- Cu2 Mg1 S2 Se2 Si1(1 1 0) (Fmm2), 8.3 Å slab: PET-OMat-S (machine-learned potential) E_surf 0.63 J/m²
- Ca2PdIn intermetallic (P4/mmm), (1 1 0)-oriented surface, 7.4 Å slab: r2SCAN+SOC mean density of states in a window of roughly ±0.2 eV centred on E_F 0.683 states/eV per atom
- PtSn2 (P21/c), (001) surface, 12.0 Å film: HSE mean density of states in a window of roughly ±0.2 eV centred on E_F 0.318 states/eV per atom
- orthorhombic LaTaO4, Gd at the La position, sublattice concentration 1/4: TASK computed largest energy gap near the Fermi level 4.393 eV, computed gap between the highest occupied and lowest unoccupied levels 4.393 eV
- Bi3S4 (R-3m), sheet, 2 layers: r2SCAN+D3(BJ) mean density of states in a window of roughly ±0.2 eV centred on E_F 0.319 states/eV per atom
- MgFe3O4 (magnesium iron oxide) (Pm-3m): SevenNet-l3i5 (machine-learned potential) maximum phonon frequency at Γ (simulation cell) 398.9 cm-1, E_mix (ref. FeO and MgO, both Fm-3m) 66.67 meV/atom
- Mg2Zn2S3Te (Cm): PET-MAD-S 1.6 (machine-learned potential) volume 23.3 Å^3/atom
- MgY2MnB (magnesium yttrium manganese boride) (P4/mmm): r²SCAN Debye temperature Θ_D from the average sound velocity 414.4 K
- Mn2Zr2CGe2 (I4/mmm): HSE03 mean density of states in a window of roughly ±0.2 eV centred on E_F 0.339 states/eV per atom, spin polarization P close to the Fermi level -37.47 %, largest single-site spin moment (m_max) 3.439 μB
- TaWMo2P4 (tantalum tungsten molybdenum phosphide) (P3m1): PET-OMat-S (machine-learned potential) (remark: without LO-TO splitting) top zone-centre optical mode 447 cm-1
- CaMg2Rh (Pnma), (010) surface, 11.7 Å film: optPBE-vdW work function Φ 3.45 eV
- As3 Ba4 Cd2 P1 (Cm): HSE E_mix (ref. Ba2CdAs2 and Ba2CdP2, both Ibam) 1.271 meV/atom
- MgPtIn intermetallic (I4mm), (1 0 0)-oriented surface, 13.9 Å slab: r²SCAN E_surf 1.19 J/m²
- YSc2Al3N6 (P-3m1), neutral Al-on-Y antisite, 48-atom cell, from the pure elements: BLYP (remark: doubtful: it includes the strain energy of another functional's geometry) formation enthalpy 0.39 eV
- MgAc2O4 (I4/mmm), (100) surface, 9.8 Å film: LDA (remark: doubtful: it includes the strain energy of another functional's geometry) E_surf 1.31 J/m²
- Ca4PtAu intermetallic, (001)-oriented slab, with a thickness of about 11 Å, orientation given in the ordered crystal's own axes: r²SCAN computed VBM–CBM gap 0.00 eV
- Rb2Pt3Se4 (rubidium platinum selenide) (Fmmm), K at the Rb position, sublattice concentration 1/8: PET-MAD-S 1.6 (machine-learned potential) substitution energy E_sub 0.20 eV
- Al3 As2 Sb1 (Cmcm): r²SCAN mean density of states in a window of roughly ±0.4 eV centred on E_F 0.267 states/eV per atom, VRH shear modulus G 32.35 GPa, Hill-averaged Young's modulus 85.58 GPa, E_mix (ref. AlAs and AlSb, both P63/mmc) 22.03 meV/atom, Poisson's ratio (Voigt–Reuss–Hill average) 0.323, longitudinal wave speed c_L in a polycrystal 5.017 km s⁻¹
- Mo2 S1 Se2 Te1 (Cm): PET-OMAD-S+D3(BJ) (machine-learned potential) heat of formation -0.67 eV atom⁻¹
- W2TiMoTe8 (P1): HSEsol mean density of states in a window of roughly ±0.4 eV centred on E_F 0.313 states/eV per atom
- Y2IrSi2 (yttrium iridium silicide) (P4/mbm): r²SCAN mean density of states in a window of roughly ±0.2 eV centred on E_F 0.469 states/eV per atom
- TiTaMoCo (F-43m), (110) surface, 4.3 Å film: GGA-PBEsol work function Φ 4.33 eV
- As4 S3 Si1 Y8 (R-3m), Sb at the As position (site 1 of 2), sublattice concentration 1/8: r²SCAN a 8.148 Å, unit-cell edge length c 19.90 Å, average nearest-neighbor distance at the 6-coordinate dopant site 2.990 Å, relative change in volume per atom 1.447 %
- Li2CaI4 (lithium calcium iodide) (C2/m), (1 1 0)-oriented surface, 17.3 Å slab: LAK ionization energy 6.74 eV